Simulation summary

formula & space group & theory & net magnetic moment μ [μ_B/atom] \\
\hline
Ag2 Ba1 Ce1 O4 & C2/m, monoclinic & r²SCAN & 0.0 \\